Calculated properties

Within rev-vdW-DF2, the reaction CH3OH* → CH3O* + H* on Mo(110) precovered with 1.7 C6H6 per nm² (1.75 nm² cell) (remark: this method missed its lab check on clean surfaces' barriers; any barrier to entering the layer is left out) is found to have a transition-state energy relative to the gas-phase reactant of -0.46 eV.
CH3CH2I* → CH3CHI* + H* on Ru(0001) precovered with 5.9 CH3/nm² (1.02 nm² cell) was studied in r²SCAN+rVV10//rev-vdW-DF2 (remark: the same calculation in rev-vdW-DF2 missed its lab check on clean surfaces' barriers; the barrier may be too high, as the path starts above the reactants' lowest state; any barrier to entering the layer is left out), where its transition-state energy relative to the gas-phase reactant equals -0.07 eV.